Calculated properties

Task: estimate the r2SCAN+rVV10 result for HfO2, polar orthorhombic phase (Pca21) ((111) thin film under +2% biaxial strain).
Answer: effective coordination number of Hf 6.7, mean bond length at Hf sites 2.142 Å, effective coordination number of O 3.4 and mean bond length at O sites 2.141 Å

Q: What does r2SCAN+rVV10 give for t-Hf0.5Zr0.5O2 (P42/nmc) (Hf16Zr16O64 SQS supercell, one configuration, matched to the polar phase's (111) plane at 0% biaxial strain, own lowest-energy orientation)?
A: The effective coordination number of Hf is 6.6, the mean bond length at Hf sites is 2.139 Å, the effective coordination number of Zr is 6.6, the mean bond length at Zr sites is 2.153 Å, the effective coordination number of O is 3.3 and the mean bond length at O sites is 2.146 Å.

Q: What does r2SCAN+rVV10 give for ferroelectric orthorhombic (Pca2_1) HfO2 with 3.12% uncompensated oxygen vacancies (per O site) (epitaxial (001) film, in-plane biaxial strain of 0%, Hf32O62 supercell)?
A: The effective coordination number of Hf is 6.6, the mean bond length at Hf sites is 2.129 Å, the effective coordination number of O is 3.4 and the mean bond length at O sites is 2.128 Å.

Task: estimate the r2SCAN+rVV10 result for P42/nmc Hf0.5Zr0.5O2 containing 3.12% uncompensated V_O per O site (Hf16Zr16O62 SQS supercell, one configuration, matched to the polar phase's (111) plane at -2% biaxial strain, own lowest-energy orientation) (remark: the tetragonal cell is distorted, and is tetragonal only on average; the atoms moved further after the cell was relaxed, which leaves some stress).
Answer: effective coordination number of Hf 6.4, mean bond length at Hf sites 2.119 Å, effective coordination number of Zr 6.3, mean bond length at Zr sites 2.144 Å, effective coordination number of O 3.3 and mean bond length at O sites 2.131 Å

Task: estimate the r2SCAN+rVV10 result for oxygen-deficient m-Hf0.5Zr0.5O2, S.G. P21/c, 1.56% of the oxygen sublattice vacant without charge compensation (Hf16Zr16O63 SQS supercell, one configuration, matched to the polar phase's (001) plane at 0% biaxial strain, own lowest-energy orientation).
Answer: effective coordination number of Hf 6.7, mean bond length at Hf sites 2.127 Å, effective coordination number of Zr 6.5, mean bond length at Zr sites 2.136 Å, effective coordination number of O 3.4 and mean bond length at O sites 2.131 Å

Q: What does r2SCAN+rVV10 give for polar orthorhombic (Pca21) HfO2 with uncompensated vacancies on 1.56% of the O sites (clamped to the polar phase's (001) plane at -2% biaxial strain, in its own lowest orientation, Hf32O63 cell)?
A: The effective coordination number of Hf is 6.6, the mean bond length at Hf sites is 2.129 Å, the effective coordination number of O is 3.4 and the mean bond length at O sites is 2.128 Å.

Task: estimate the r2SCAN+rVV10 result for polar orthorhombic (Pca21) HfO2 with uncompensated vacancies on 6.25% of the O sites (stress-free, Hf32O60 cell).
Answer: effective coordination number of Hf 6.3, mean bond length at Hf sites 2.125 Å, effective coordination number of O 3.4 and mean bond length at O sites 2.125 Å

Task: estimate the r2SCAN+rVV10 result for a perovskite cell of 4 SrTiO3 units with 1 of its titanium atoms replaced by hafnium ((111) film coherently strained to SrRuO3, space group P1) (remark: not checked against measurements; for one orientation of the dopants).
Answer: effective coordination number of Hf 6, maximum hafnium offset with respect to its site in the ideal structure 0.02 Å, average distance from Ti to its bonded neighbors 1.948 Å, d_min of Ti bonds 1.867 Å, effective coordination number of Ti 5.9 and maximum titanium offset with respect to its site in the ideal structure 0.10 Å